First-principles data

Task: estimate the HSE06 result for an osmium-on-zinc substitution in zinc oxide (charge +1, spin 3/2, about Cs symmetry, nucleus: Zn with 4 O at 1.92 to 2.07 Å, 2.96 Å from the atom with the most spin, mean of 2 alike) (remark: the ground state is unsure).
Answer: quadrupole coupling constant of ⁶⁷Zn 27.5 MHz, η_Q 0.25, integrated spin magnetization in the atom's Voronoi volume 0.005 electrons, site-projected net spin of s character (PAW sphere) 0.003 electrons and integrated d spin density inside the atomic PAW sphere 0.002 electrons